Q: What does rev-vdW-DF2 give for an ordered monolayer of C6H6O (R-OH → RO* + H*, R = phenyl, H* on a surface anion) on clean rutile GeO2 (110) surface (remark: not checked against measurements; sensitive to the slab's thickness; a small difference, which magnifies errors)?
A: The ΔE_rxn per additional molecule for a coverage change from 2.80 to 3.74 nm⁻² (exothermic if negative) is -0.8 eV.

Task: estimate the TASK result for H_i near the Al2O3/Al0.25Ga0.75N(0001) interface (2.4 Å into the Al0.25Ga0.75N from interface 2, the N face, (000-1), of Al0.25Ga0.75N against Al2O3, bonded to 1 N at charge +1, bonded to 2 Al + 1 Ga at charge -1) (remark: one site in one model; one charge is only metastable; the same calculation in HSE06 missed its lab check).
Answer: thermodynamic charge transition level ε(+1/0) referenced to the Al0.25Ga0.75N valence band maximum 4.25 eV

Task: estimate the PBEsol (partly with r²SCAN force constants) + T-matrix and Boltzmann transport result for manganese replacing tin (Mn_Sn) in cassiterite (stannic oxide) (neutral defect with 3 unpaired electrons, directionally averaged) (remark: the same calculation in r2SCAN missed its lab check; leaves out scattering by the defect's spin or reorientation).
Answer: n_defect for a 10% reduction in κ_L at 300 K 6.8e+19 cm⁻³

Task: estimate the r²SCAN+rVV10 on rescaled r²SCAN geometries result for the S–vacancy complex in platinum (Pt) (space group Fm-3m, No. 225) (equilibrium vacancies, 1 bar H2S + 1 bar H2, compound formation excluded) (remark: not checked against measurements; run without spin, though r2SCAN would give the crystal moments).
Answer: log10 of the equilibrium concentration of dissolved S in atoms per host atom at 100 °C -17.6, log10 of the equilibrium concentration of dissolved S in atoms per host atom at 400 °C -10.4 and log10 of the equilibrium concentration of dissolved S in atoms per host atom at 800 °C -7.0

Q: What does DFT-r2SCAN give for the cadmium–vacancy complex (Cd_Ga–V_P) in zinc-blende gallium(III) phosphide (energetically preferred configuration in each charge state) (remark: not checked against measurements)?
A: The lowest principal value of the force dipole tensor at defect charge q = -1, Fermi level at the top of the valence band (positive when it dilates the crystal) is -12.8 eV, the middle of the three eigenvalues of the elastic dipole P, charge state q = -1, Fermi level pinned at the VBM, P > 0 for expansion is -7.8 eV and the maximum principal elastic dipole, charge -1, E_F − E_VBM = 0 (positive for expansion) is -0.1 eV.

Q: What does optB88-vdW on rev-vdW-DF2 geometries give for an ordered monolayer of the carboxylic acid C7HF5O2 (R-COOH → RCOO* + ½ H2, R = pentafluorophenyl) on pristine (110) face of RuAl (areal density 3.19 nm⁻², 2-molecule supercell) (remark: not checked against measurements; r2SCAN+rVV10's magnetism here may be an artefact; noisy by about 0.05 eV)?
A: The bare-substrate work function is 4.92 eV.

Task: estimate the DFT-HSE06 result for Te on S's site in 1T-HfS2 (space group P-3m1) (remark: a further charge may be stable).
Answer: upper limit of the stable charge-state range 4 e and lowest stable defect charge state 0.00 e

Q: What does HSE06-D3(BJ)//r²SCAN+rVV10 give for the reaction O-Ti(OEt)3* + H2O → O-Ti(OH)(OEt)2* + EtOH (co-reactant's ligand exchange; following O-H* + Ti(OEt)4 → O-Ti(OEt)3* + EtOH; the grafted Ti is bonded to one O of the surface) on OH-terminated α-cristobalite SiO2(101) with 4.9 OH nm⁻² as single silanols (computational cell spanning 1.63 nm^2) (remark: not checked against measurements)?
A: The reactant E_ad (negative for exothermic adsorption) is -0.68 eV, the energy of reaction ΔE_r (reactants and products both separated) is 0.31 eV, the reaction energy ΔE at the best site sampled, with reactants and products at infinite separation is 0.21 eV, the ΔE (separated reactants → adsorbed products, before desorption) is -0.54 eV and the gaseous product desorption energy is 0.85 eV.

Q: What does r²SCAN with a full core hole give for an O atom (neighbours Zn at 1.91 Å (which has 4 O), Zn at 1.94 Å (4 O), Zn at 1.97 Å (4 O), Zn at 2.01 Å (4 O)) in amorphous ternary oxide containing indium and zinc in a mole ratio of 1 to 2 (defect-free, melt-quenched sample 2, broadened by 1 eV, energy scale aligned to the experimental peak of ZnO) (remark: such values missed their lab check; a learned potential made the glass)?
A: The oxygen K-edge photoabsorption onset (defined by σ reaching 0.25 Mb) is 532.58 eV, the center of mass of the O K-edge XAS spectrum between 528 and 548 eV is 538.89 eV, the X-ray absorption peak energy E_p (O K edge, 1st of 2 peaks) is 535.3 eV and the O K-edge XAS peak position (peak 2 of 2) is 544.7 eV.

Q: What does harmonic transition-state theory on r²SCAN+rVV10//rev-vdW-DF2 give for Si2H6* → 2 SiH3* on Cl-precovered Mo(321) (7.2 Cl/nm²) (periodic surface cell of 1.11 square nanometres) (remark: the same calculation in rev-vdW-DF2 missed its lab check on clean surfaces' barriers; the layer rearranges into a higher form than its reference, and a lower one may exist; an adsorbed state may be short-lived; it may split as it lands; only an estimate, as no saddle converged)?
A: The lg(k_fwd/s⁻¹) at 200 °C is 9.6, the lg(k_fwd/s⁻¹) at 300 °C is 10.1 and the lg(k_fwd/s⁻¹) at 400 °C is 10.5.

Q: What does DFT-r2SCAN give for N on O's site near the interface of SiO2 on the polar faces of GaN (6.0 Å into the amorphous SiO2 from interface 2, the N face, (000-1), of GaN against SiO2, at a site bonded to 2 Si) (remark: one site in one model; a lower electronic state wasn't relaxed; includes a wider rearrangement of the stack; not converged with the cell's size; the same calculation in HSE06 missed its lab check)?
A: The effective correlation energy U (negative for negative-U behavior), charge state +2 is 1.08 eV.

Task: estimate the RPBE//rev-vdW-DF2 result for Ru(CH2CHCH2)2(cod) adsorbed on Ru(0001) precovered with 7.5 NH per nm² (1.59 nm² cell, cod: 1,5-cyclooctadiene) (remark: the same calculation in rev-vdW-DF2 missed its lab check on clean surfaces; the layer has a lower arrangement that the search missed).
Answer: E_ad (negative = bound) 0.48 eV

Task: estimate the DFT-r2SCAN result for lutetium-doped Hf0.5Zr0.5O2 in the polar Pca2_1 phase, Lu on 6.25% of cation sites with compensating V_O on 1.56% of O sites ((111) thin film, -2% epitaxial strain, one Hf15Zr15Lu2O63 SQS supercell, lowest unconstrained path found for ferroelectric switching of 32 f.u.) (remark: not checked against measurements).
Answer: switching barrier E_b 33.9 meV per formula unit

Q: What does ωB97M-V//ωB97X-D3(BJ) give for gaseous Re(SiCl3)F5?
A: The 2S+1 (ground state) is 2.

Task: estimate the DFT-r2SCAN result for Ag on Ti's site in Pb2ZrTiO6 (space group R3m).
Answer: silver Bader net charge at a total defect charge of 0 1.45 e, silver Bader net charge at a total defect charge of -2 1.04 e and silver Bader net charge at a total defect charge of -3 0.61 e

Task: estimate the HISS result for an O vacancy with added N near the interface of monoclinic HfO2(001) on amorphous SiO2 (2.5 Å into the monoclinic HfO2 from interface 1) (remark: one site in one model; includes a wider rearrangement of the stack; the same calculation in HSE06 missed its lab check).
Answer: height of the +5/+4 charge-state transition level above the valence band maximum of monoclinic HfO2 0.29 eV, height of the +4/+3 charge-state transition level above the valence band maximum of monoclinic HfO2 1.34 eV and height of the +3/+2 charge-state transition level above the valence band maximum of monoclinic HfO2 1.69 eV

Task: estimate the DFT-r2SCAN result for VN (space group Fm-3m) (in shear on (001) along [110], other stresses relaxed) (remark: in r2SCAN the structure is unstable, or nearly so, even before it's strained; run without spin, though a magnetic state lies lower at the highest stress).
Answer: interatomic distance of the most elongated V-N neighbor pair at 17.5% applied shear strain 2.099 angstrom, interatomic distance of the most elongated V-N neighbor pair at 21% applied shear strain 2.118 angstrom, interatomic distance of the most elongated V-N neighbor pair at 24.5% applied shear strain 2.141 angstrom, interatomic distance of the most elongated V-N neighbor pair at 28% applied shear strain 2.166 angstrom, interatomic distance of the most elongated V-N neighbor pair at 31.5% applied shear strain 2.198 angstrom and interatomic distance of the most elongated V-N neighbor pair at 35% applied shear strain 2.235 angstrom

Q: What does transition-state theory on rev-vdW-DF2//r²SCAN+rVV10 give for the etch step (*Ge)GeCl3 + *Ge-Cl → *Ge + *Ge + GeCl4(g) (GeCl4 leaving, with a neighbour's Cl; once the site has reacted with 2 Cl2) on Si0.5Ge0.5(100)-(2×1) with one Cl per dimer atom (Ge site, starting bond distances to Cl/Cl/Cl/Ge = 2.17/2.17/2.18/2.57 Å, 1.22 nm² cell) (remark: r2SCAN+rVV10 missed its lab check on barriers; a lower path may exist; includes the strain of a crowded layer; one random arrangement of the alloy)?
A: The base-10 logarithm of the forward rate constant in s⁻¹ at 25 °C, with an intermediate as the initial state is 0.4, the base-10 logarithm of the forward rate constant in s⁻¹ at 250 °C, with an intermediate as the initial state is 5.7 and the base-10 logarithm of the forward rate constant in s⁻¹ at 600 °C, with an intermediate as the initial state is 8.5.

Q: What does DFT-r2SCAN give for a Ga atom (bonded to 5 O at 1.86 to 2.30 Å) in amorphous In-Ga-Zn oxide (In:Ga:Zn = 3:2:1) (defect-free, quenched sample 3) (remark: such values missed their lab check; a learned potential made the glass)?
A: The C_Q(⁷¹Ga) is 12.1 MHz and the EFG asymmetry parameter η is 0.88.

Q: What does DFT-r2SCAN give for Sn at the Ru(0001)/Si-terminated 3C-SiC(111) coincidence interface (solute coverage 1 atom per 0.76 nm², 4:3 coincidence cell, 30° rotation, SiC strained 1.4% and 1.4%) (remark: this method missed its lab check; an idealized interface, with no sites tried inside the SiC; includes a transfer of charge that parted faces wouldn't have)?
A: The Rice-Wang change in work of separation per solute atom, solute on the SiC fracture surface (negative if embrittling) is -1.32 eV and the change in work of separation per unit area, solute on the SiC fracture surface is -0.28 J/m^2.

Task: estimate the PBEsol (partly with r²SCAN force constants) + T-matrix and Boltzmann transport result for gallium replacing carbon (Ga_C) in 4H-carborundum (polytype 4H, hexagonal C lattice position, uncharged, 1 unpaired e⁻, defects at 1E20/cm³, mean over directions) (remark: the same calculation in r2SCAN missed its lab check; leaves out scattering by the defect's spin or reorientation; rough, as its electronic state depends on the k-points; sensitive to a small gap between the defect's levels).
Answer: LTC at 300 K with the defect modelled solely by its mass difference ΔM 198 W/(m K) and lattice thermal conductivity at 300 K with defect scattering from force-constant changes only 149 W/(m K)

Q: What does RPBE on r²SCAN geometries give for vacancy-mediated migration of osmium in titanium mononitride (TiN) (space group Fm-3m, No. 225) (at a Ti lattice site with a paired Ti vacancy, rich limits bounded by the pure elements or by spontaneously forming vacancies, no competing compounds included) (remark: the same calculation in r2SCAN missed its lab check; diffusion in real samples may be far faster)?
A: The activation energy of diffusion with equilibrium vacancies, Ti-rich is 4.70 eV and the activation energy of diffusion with equilibrium vacancies, N-rich is 2.94 eV.

Task: estimate the DFT-PBEsol result for Zn diffusion along the coincidence interface of Cu(111) with Ti(0001) (matched at 4:3 surface cells, rotated by 30°, Ti strained by -0.6% and -0.6%) (remark: the same calculation in r2SCAN missed its lab check; an idealized interface).
Answer: ΔE_seg (reference: most stable solute site in bulk Cu, negative = segregation favored) -0.02 eV

Task: estimate the DFT-r2SCAN result for Bi migration by the vacancy mechanism in MoN (space group Pnma) (on Mo's site, paired with a vacancy of Mo, axes b < c < a) (remark: a structure wasn't relaxed in its final electronic state).
Answer: net Bader charge of the Bi atom in the transition state 1.47 e, Bi magnetic moment at the saddle point 0.03 Bohr magnetons, saddle-point relaxation volume 9.7 Å3, minimum Bi-N distance at the transition state 2.25 angstrom and minimum Bi-Mo distance at the transition state 2.68 angstrom

Task: estimate the DFT-r2SCAN result for an O atom (bonded to 2 In and 1 Ga; 3.48 Å from the defect) at interstitial H (charge +1; as a hydroxyl; nearest metals Ga at 2.3 Å, Ga at 2.5 Å, Ga at 2.7 Å, In at 2.9 Å and In at 3.1 Å) in amorphous ternary oxide containing indium and gallium in a mole ratio of 1 to 5 (remark: such values missed their lab check; a learned potential made the glass).
Answer: C_Q(¹⁷O) 6.21 MHz and EFG asymmetry parameter η 0.50

Q: What does DFT-HSE06 give for the hafnium–nitrogen complex (Hf_La–N_O) in A-type lanthanum(III) oxide (energetically preferred configuration in each charge state) (remark: not checked against measurements)?
A: The lowest principal value of the force dipole tensor at defect charge q = 0 (positive when it dilates the crystal) is -4.0 eV, the intermediate eigenvalue of the elastic dipole tensor in charge state 0 (positive for lattice expansion) is -4.0 eV and the largest principal value of the elastic dipole tensor in charge state 0 (positive for lattice expansion) is 0.3 eV.

Task: estimate the r²SCAN with HSE06 band edges result for nickel at an interstitial site (Ni_i) in silicon carbodiimide nitride (Si2CN4) (space group Aea2, No. 41) (remark: a lower state may be missing; such peaks were too low in GaN).
Answer: PL peak position for radiative electron capture by the +1 charge state 1.20 eV

Q: What does r²SCAN+rVV10 on r²SCAN geometries give for cleavage along a (10-10) plane doped with P at N sites in tantalum mononitride (TaN) (space group P-6m2, No. 187) (WC structure type, 2.95 P/nm² = 1 per 4 primitive 2D cells, no net cell charge, interplanar spacing at the cut 1.70 Å, terminations N and Ta on the two faces) (remark: not checked against measurements; r2SCAN probably overstates the clean faces' magnetism; the guest affects this cut only indirectly)?
A: The change in unrelaxed cleavage energy per P atom with respect to the pristine crystal is -1.00 eV, the critical stress σ_c for rigid cleavage, estimated at the r²SCAN peak-stress opening is 61.7 GPa and the relative change in peak traction compared with the pure crystal, estimated at the r2SCAN peak opening is -5.1 %.

Task: estimate the HISS result for F replacing a dangling-bond O with a single Al back bond near the interface between amorphous Al2O3 and monolayer WSe2 (at a depth of 1.2 Å in amorphous Al2O3 from interface 2) (remark: one site in one model; the defect moves or rebonds away from this site; includes a wider rearrangement of the stack; not checked against measurements).
Answer: passivation reaction energy (negative if exothermic) exchanging atoms with F2 molecules and O2 molecules (Fermi level at mid-gap of monolayer WSe2) -1.38 eV

Q: What does HSE06 on r²SCAN geometries give for an O atom (bonded to 1 In, 1 Ga and 1 Zn at 1.81 to 2.11 Å) in amorphous phase of In-Ga-Zn-O with 2:1:2 cation stoichiometry (no defects, quench #6) (remark: such values missed their lab check; a learned potential made the glass)?
A: The C_Q(¹⁷O) is 4.95 MHz.

Task: estimate the LDA on r²SCAN+rVV10 geometries result for a free-standing (001) slab of monoclinic (P21/c) HfO2 with 6 cation layers (2×1 supercell, non-passivated, 1 Nb_Hf and 1 N_O in each 53 Å² cell, dopants placed in the second cation layer) (remark: not checked against measurements).
Answer: Nb solution energy with monoclinic NbON as source and monoclinic HfO2 as sink 0.535 eV per Nb and E_vac offset change vs. undoped film (dopant-side face − far face) -0.14 eV

Task: estimate the r²SCAN+rVV10 result for hexagonal wurtzite Al0.67Sc0.33N with a cation-site Zn fraction of 2.08% and an anion-site O fraction of 2.08% (fully relaxed, one Al31Sc16ZnN47O SQS, uniform switching through the layered hexagonal (P6_3/mmc) structure).
Answer: cell volume per cation at the saddle point 22.04 Å3, ratio of lattice constants c/a at the transition state 1.294 and theoretical energy band gap (at the transition state) 2.07 eV